{"formula": "Y5Pd4In", "sg": "P4/mmm", "xc": "HSE06", "calculated band gap [eV]": 0.0}